First-principles data

When the gas-phase reaction Ru(C2H5)Cp(CO)2 + Si(NH2)4 → Ru(NHSi(NH2)3)Cp(CO)2 + C2H6 (second reactant: a molecular model of an amino group; surface modeled: silicon nitride) is calculated with PBE0-D3(BJ)//ωB97X-D3(BJ) (remark: not checked against measurements), the enthalpy of reaction at 298 K is 19.0 kJ/mol.

We ran r²SCAN on an O atom (bonded to 1 Ga and 3 Zn at 1.83 to 2.13 Å) in amorphous InGaZnO4 (defect-free, quenched sample 5) (remark: such values missed their lab check; a learned potential made the glass) and found that its C_Q (e²qQ/h) of ¹⁷O is -4.02 MHz and its quadrupole asymmetry parameter η is 0.37.

We ran r2SCAN+rVV10 on EtNH2 adsorbed on hydroxylated monoclinic ZrO2(-111), with 4.5 bridging OH per nm² (non-dissociative adsorption, θ = 0.75 nm⁻²) (remark: not checked against measurements) and found that its adsorbate binding energy E_b (more negative = stronger binding) is -1.36 eV.

We ran RPBE on the Σ3 (110) twist grain boundary in rock-salt TaC (remark: not checked against measurements) and found that its W_sep is 2.93 J/m2.

We ran transition-state theory on ωB97M-V//r2SCAN+rVV10 on the reaction N-H* + PCl3 → N-PCl2* + HCl on amorphous Si3N4 with 4.3 NH2 and 4.3 NH per nm² (1.16 nm² cell, gas at 10 Pa) (remark: r2SCAN+rVV10 missed its lab check on sticking probabilities; its edge-sharing tetrahedra may be unusually reactive; one patch of a glass that a learned potential made; the adsorbed by-product has given its proton to another atom; the slab has a lower form) and found that its log10 of the backward rate constant (s⁻¹) at 250 °C is -3.0.

We ran transition-state theory on r2SCAN-D4//PBE0-D3(BJ) on the gas-phase reaction AlMe2(nPr) → AlHMe2 + propene (remark: not checked against measurements; the saddle lies below the separated products) and found that its log10 k_uni (s⁻¹) in the high-pressure limit at 200 °C is 1.2, its log10 k_uni (s⁻¹) in the high-pressure limit at 300 °C is 3.2 and its log10 k_uni (s⁻¹) in the high-pressure limit at 400 °C is 4.7.

We ran r²SCAN on a freestanding NW (wire axis ∥ [111], D = 0.57 nm) of ruthenium aluminide (space group Pm-3m) (10-atom Al5Ru5 repeat unit) (remark: magnetic here, unlike the bulk, perhaps spuriously; a lower magnetic state may have been missed) and found that its g(E_F), electronic density of states per atom at the Fermi level is 0.423 states/(eV atom).

When the reaction Ru(tmm)(CO)3(g) + 20/3 [Al(CH3)2Cl]2(g) + 4/3 H2(g) → RuAl2(s) + 14/3 AlH(CH3)2(g) + 20/3 Al(CH3)Cl2(g) + 2 C2H2(g) + 3 CO(g) + 32/3 CH3(g) (tmm: trimethylenemethane) is calculated with ωB97M-V with measured sublimation enthalpies and rev-vdW-DF2's formation energy of the solid (remark: this method missed its lab check), the reaction enthalpy at 298 K is 33.90 eV.

When the gas-phase dissociative electron attachment e⁻ + SnCpCl3 → SnCpCl2⁻ (rearranged) + Cl is calculated with ωB97M-V//ωB97X-D3(BJ) (remark: not checked against measurements), the thermodynamic threshold energy at 0 K is -0.11 eV.

We ran ωB97M(2)//PBE0-D3(BJ) on the gas-phase reaction WOF4 + H2 → W(O)HF3 + HF (remark: not checked against measurements) and found that its reaction enthalpy at 298 K is 120.5 kJ/mol.

We ran transition-state theory on r2SCAN-D4//PBE0-D3(BJ) on the gas-phase reaction Si(NEt2)(OMe)3 → SiH(OMe)3 + EtN=CHMe (remark: not checked against measurements) and found that its log10 k_uni (s⁻¹) in the high-pressure limit at 200 °C is -19.2, its log10 k_uni (s⁻¹) in the high-pressure limit at 300 °C is -13.6 and its log10 k_uni (s⁻¹) in the high-pressure limit at 400 °C is -9.6.

When a missing Ga atom in monoclinic gallium(III) oxide (4-fold O-coordinated Ga site, mean distance 1.84 Å, total magnetic moment 2 μB for q = -1 and 1 μB for q = -2, metastable configuration for q = -1) is calculated with r²SCAN (remark: one charge is never the lowest (negative U); from an extrapolated curve; such barriers missed their lab check, and real ones can be far lower), the classical activation energy for electron capture at charge -1, from the CC diagram is 0.52 eV and the activation barrier for capture of an electron at charge -1, Marcus model is 0.69 eV.

We ran scalar-relativistic Hartree-Fock on a single gas-phase pair of neutral N and Hf atoms (collision: head-on, energy: CM frame, electronic state: lowest found) (remark: not checked against measurements; lacks spin-orbit coupling, which matters here) and found that its r_min at 1 eV is 1.432 Å, its r_min at 3 eV is 1.379 Å, its r_min at 10 eV is 1.240 Å, its r_min at 30 eV is 1.067 Å and its r_min at 100 eV is 0.853 Å.

When Ge at the Ti position in anatase titania (space group I4_1/amd) (charge +1, spin 1/2, about Cs symmetry, nucleus: Ge with 6 O at 1.83 to 1.97 Å, part of the defect, 1.97 Å from the atom with the most spin) is calculated with r2SCAN on HSE06 geometries, the C_Q(⁷³Ge) is 12.8 MHz and the site spin magnetisation (Voronoi-cell integration) is -0.009 electrons.

When an O vacancy in a TaC(001)/monoclinic HfO2(001)/TaC(001) stack (2.1 angstrom from the electrode's outer atomic plane at interface no. 1, bonding partners 2 Hf and 1 Ta, 7.5×10¹³ per square centimetre) is calculated with GGA-PBEsol (remark: one site in one model; includes another atom's leaving its site; not checked against measurements), the E^f at E_F of the metal electrode, vs. O2 molecules is 4.77 eV, the energy change on transferring O from this site to an interstitial site within the gate metal (negative if favorable) is 5.84 eV, the ΔE_scav for O from this site into a C vacancy already present in the electrode (< 0 favourable) is 2.14 eV and the E(O moved to nearer interface) − E(O at this site) is 1.12 eV.

When gaseous B(O)Me⁺ (doublet, cation of: methyloxoboron) is calculated with ωB97X-D3(BJ), the Hirshfeld charge on B is 0.61 e, the Hirshfeld charge on O is 0.08 e, the q_Hirshfeld(CH₃) is 0.30 e, the integrated spin density on the B atom (Hirshfeld partitioning) is 0.09, the integrated spin density on the O atom (Hirshfeld partitioning) is 0.87 and the spin population on the CH₃ ligand from Hirshfeld analysis is 0.04.

When the Mg_Al substitutional defect at the (101) symmetric [010]-tilt grain boundary in θ-CuAl2 (solute coverage of one atom per 0.92 nm²) is calculated with GGA-PBEsol (remark: not checked against measurements; a lower structure of the clean boundary exists), the Rice-Wang ΔW_sep per solute, most favorable free-surface site on either side of the fracture (< 0 embrittling) is -0.16 eV.

We ran HSE on a near-interface Si dangling bond with three O neighbours in SiO2/Si(001) (model 3) (at a depth of 3.6 Å in amorphous SiO2 from interface 2) (remark: one site in one model; this method missed its lab check) and found that its mass-weighted displacement ΔQ between charge states +1 and 0 is 3.3 amu^½ Å.

We ran RPBE on the Σ3 (22-1)/(001)[1-10] asymmetric tilt grain boundary in fcc Rh (remark: the same calculation in r2SCAN missed its lab check) and found that its grain boundary energy per unit area is 1.043 J/m2.

When Ag_3 on the (101) face of α-cristobalite SiO2, single silanol number 4.9 OH/nm² (most stable of the structures adsorbed flat) is calculated with r2SCAN+rVV10 (remark: may include a change of the surface itself), the smallest Ag-Ag separation within the cluster is 2.57 Å, the closest contact with a surface O atom is 2.34 Å, the Bader charge transfer from the cluster to the support (positive when the cluster loses electrons) is 0.08 e, the cluster-projected net spin moment, Hirshfeld scheme is 0.7 Bohr magnetons and the metal–support adhesion energy of the whole cluster, with the free cluster held in its adsorbed shape (positive if bound) is 1.19 eV.

We ran r²SCAN on an O atom (bonded to 2 In and 1 Zn; 3.91 Å from the defect) at interstitial H (charge +1; as a hydroxyl; nearest metals In at 2.6 Å, In at 2.6 Å, In at 2.7 Å, Ga at 2.8 Å and Ga at 2.9 Å) in amorphous In-Ga-Zn-O (In:Ga:Zn = 3:1:2) (remark: such values missed their lab check; a learned potential made the glass; the sign means little, as η is near 1) and found that its C_Q (e²qQ/h) of ¹⁷O is -4.62 MHz and its quadrupole asymmetry parameter η is 0.91.

When gaseous CoHCl2 (name: dichlorohydridocobalt) is calculated with ωB97X-D3(BJ), the distance between the cobalt and hydrogen atoms is 1.447 Å, the cobalt–chlorine distance (centre to ligand) is 2.080 Å, the Cl-Co-Cl bond angle is 177 deg, the θ_min(Cl–Co–H) is 91 deg and the widest Cl–Co–H angle is 92 deg.

When the TiSi(210) surface reaction SiI4* → SiI3* + I* (Si-terminated slab, cell edges b < c < a) is calculated with harmonic transition-state theory on RPBE//rev-vdW-DF2 (remark: it probably has a faster way to split), the log₁₀ of the surface reaction probability per collision from the gas phase at 300 °C is 0.0.

When a layer of adsorbed C6H6 on Si-terminated C49 TiSi2(021) (lattice parameters a < c < b) (slab cell with a surface area of 1.36 nm²) is calculated with rev-vdW-DF2, the work function for an areal density of 0.7 adsorbates per nm² is 4.65 eV, the layer-averaged Bader charge of the adsorbates at a surface density of 0.7 nm⁻² is 0.03 e, the work function for an areal density of 1.5 adsorbates per nm² is 4.54 eV, the layer-averaged Bader charge of the adsorbates at a surface density of 1.5 nm⁻² is 0.01 e, the work function for an areal density of 2.2 adsorbates per nm² is 4.51 eV and the layer-averaged Bader charge of the adsorbates at a surface density of 2.2 nm⁻² is -0.01 e.